Calculated properties

gaseous PH(CF3), name: hydrido(trifluoromethyl)phosphorus
functional: B2GP-PLYP-D3(BJ)//ωB97X-D3(BJ)
remark: not checked against measurements
vertical ionization energy: 10.35 eV
ionization energy (adiabatic, cation rearranged): 8.34 eV
vertical electron affinity: 1.82 eV
adiabatic electron affinity: 1.98 eV
vertical detachment energy (VDE) of the anion: 2.12 eV

AlH(CH3CH(CH3)O) adsorbed on Al-terminated Al3Ti(110)
functional: RPBE//rev-vdW-DF2
remark: the same calculation in rev-vdW-DF2 missed its lab check
formation energy referenced to solid Al and gas-phase CH<sub>4</sub>, H<sub>2</sub>O and H<sub>2</sub>: 1.26 eV